| crystal | space group | case | functional | remark | result |
|---|---|---|---|---|---|
| A15 Ti₃Ir | Pm3̄n, No. 223 | Co-on-Ti substitution, 1 out of 24 | HSEsol | - | electronic DOS in a window of about ±0.4 eV centered on the Fermi energy 0.771 states/eV per atom |
| RuRh₄ | C2/m, No. 12 | neutral Ru on the Rh site, 30 atoms/cell | DFT-PBEsol | - | electronic DOS in a window of about ±0.4 eV centered on the Fermi energy 1.173 states/eV per atom |
| Pt₅AlSn | P4/mmm, No. 123 | neutral Pt self-interstitial, 28 atoms/cell | vdW-DF-cx | - | electronic DOS in a window of about ±0.4 eV centered on the Fermi energy 0.453 states/eV per atom |
| Nb₄MoGe₃ | C2/c, No. 15 | neutral Ge on the Mo site, 32 atoms/cell | DFT-r2SCAN | - | electronic DOS in a window of about ±0.4 eV centered on the Fermi energy 0.541 states/eV per atom |
| Mg3Pd4Sb | R-3m | neutral Sb vacancy, 32-atom cell | DFT-r2SCAN | - | electronic DOS in a window of about ±0.4 eV centered on the Fermi energy 0.363 states/eV per atom |
| Nb2AlSb3 | P-4m2 | - | BLYP | - | electronic DOS in a window of about ±0.4 eV centered on the Fermi energy 0.298 states/eV per atom |
| ScHfPt | Pnma, No. 62 | neutral interstitial O, 24 atoms/cell | DFT-HSE06 | - | electronic DOS in a window of about ±0.4 eV centered on the Fermi energy 0.428 states/eV per atom |
| Ti6V6Mn2Cu | Fmmm | - | DFT-r2SCAN | - | electronic DOS in a window of about ±0.4 eV centered on the Fermi energy 1.157 states/eV per atom; E_mix (ref. Ti₂V₂Mn and Ti₂V₂Cu, both I4/mmm) 5.644 meV/atom |
| W₉NiSi₆ | C2, No. 5 | neutral Si on the W site (15-fold site), 32 atoms/cell | DFT-PBEsol | - | electronic DOS in a window of about ±0.4 eV centered on the Fermi energy 0.503 states/eV per atom |
| LaPdGa₂Si | C2, No. 5 | Ni-on-Si substitution, 1 out of 5 | r²SCAN+rVV10 | - | electronic DOS in a window of about ±0.4 eV centered on the Fermi energy 0.374 states/eV per atom |
| Y₆AsS₅ | C2/m, No. 12 | - | r²SCAN+SOC | - | electronic DOS in a window of about ±0.4 eV centered on the Fermi energy 0.397 states/eV per atom |
| Ba₄BiSe₂ | I4₁/amd, No. 141 | Y-on-Ba substitution, 1 out of 16 | DFT-PBEsol | - | electronic DOS in a window of about ±0.4 eV centered on the Fermi energy 0.692 states/eV per atom |
| MgZr₃N | Cmcm, No. 63 | neutral Zr vacancy (15-fold site), 30 atoms/cell | OFR2 | - | electronic DOS in a window of about ±0.4 eV centered on the Fermi energy 0.708 states/eV per atom |
| ScGeSe | P4/nmm, No. 129 | neutral Ge vacancy, 24 atoms/cell | DFT-PBEsol | doubtful | electronic DOS in a window of about ±0.4 eV centered on the Fermi energy 0.447 states/eV per atom |
| L12 TaCo₃ | Pm3̄m, No. 221 | Na-on-Co substitution, 1 out of 24 | DFT-PBEsol | - | electronic DOS in a window of about ±0.4 eV centered on the Fermi energy 1.106 states/eV per atom; spin polarisation near the Fermi level -3.35 %; highest spin magnetic moment among all atomic sites 0.144 μB |
| Ti₁₂ZnGa₃ | P4/mmm, No. 123 | - | DFT-HSE06 | - | electronic DOS in a window of about ±0.4 eV centered on the Fermi energy 0.780 states/eV per atom |
| La2ZrRh4Sb3 | P-4m2 | neutral Sb vacancy (4-fold site), 30-atom cell | DFT-HSE06 | - | electronic DOS in a window of about ±0.4 eV centered on the Fermi energy 0.517 states/eV per atom |
| CrNi₁₄Cu | P4/mmm, No. 123 | neutral Ni vacancy (site 1 of 5), 32 atoms/cell | r²SCAN+rVV10 | - | electronic DOS in a window of about ±0.4 eV centered on the Fermi energy 1.152 states/eV per atom; spin polarisation near the Fermi level -46.45 %; total magnetic moment per cell 21.91 μB; highest spin magnetic moment among all atomic sites 2.463 μB |
| AgCu | R3̄m, No. 166 | - | r²SCAN+SOC | - | electronic DOS in a window of about ±0.4 eV centered on the Fermi energy 0.272 states/eV per atom |
| Ir4InSe8 | I-4m2 | neutral In-on-Se antisite (3-fold site), 26-atom cell | r²SCAN+SOC | - | electronic DOS in a window of about ±0.4 eV centered on the Fermi energy 0.228 states/eV per atom |
| V3Co | Pm-3n | Pt substituting for Co, 1 in 8 | DFT (LDA) | - | electronic DOS in a window of about ±0.4 eV centered on the Fermi energy 1.128 states/eV per atom |
| VRuGa | I4mm, No. 107 | W-on-vanadium substitution, 1 out of 9 | DFT-HSE06 | - | electronic DOS in a window of about ±0.4 eV centered on the Fermi energy 0.356 states/eV per atom |
| NbMo₆ | R3̄, No. 148 | - | vdW-DF2 | - | electronic DOS in a window of about ±0.4 eV centered on the Fermi energy 0.602 states/eV per atom |
| ordered Hf₀.₅Zr₀.₅N | P6̄m2, No. 187 | Ta-on-Hf substitution, Ta doping level: 25% | DFT-r2SCAN | - | electronic DOS in a window of about ±0.4 eV centered on the Fermi energy 0.279 states/eV per atom |